DFT results

| formula | system | theory | remark | result |
|---|---|---|---|---|
| bare (001) surface of the monoclinic polymorph of WO$_3$ | ordered monolayer of the amine C8H19N (R-NH2 → RNH2*, R = octyl), grafting density 3.69 molecules/nm², 2 per simulation cell | BEEF-vdW on rev-vdW-DF2 geometries | this kind of calculation missed its lab check; such changes were mostly too negative | work function change upon coating (vacuum level shift, no band bending) -1.99 eV |
| clean copper (100) surface | ordered monolayer of the alkyne C14H26 (R-C≡CH → RCC* + ½ H2, R = dodecyl), grafting density 4.51 molecules/nm², 2 per simulation cell | BEEF-vdW on rev-vdW-DF2 geometries | this kind of calculation missed its lab check; such changes were mostly too negative | ΔΦ -1.62 eV |
| clean ruthenium (0001) surface | ordered monolayer of the carboxylic acid C12H24O3 (R-COOH → RCOO* + ½ H2, R = 11-hydroxyundecyl), grafting density 4.54 molecules/nm², 2 per simulation cell | BEEF-vdW on rev-vdW-DF2 geometries | this kind of calculation missed its lab check; such changes were mostly too negative | ΔΦ -1.66 eV |
| bare ($\bar{1}$11) surface of the monoclinic polymorph of HfO$_2$ | ordered monolayer of the thiol C11H22S (R-SH → RS* + H*, R = undec-10-enyl, H* on a surface anion), grafting density 4.58 molecules/nm², 2 per simulation cell | r2SCAN+rVV10 on rev-vdW-DF2 geometries | this kind of calculation missed its lab check; such changes were mostly too negative; protons moved, so the layer isn't quite the equation's product | work function change upon coating (vacuum level shift, no band bending) -0.41 eV |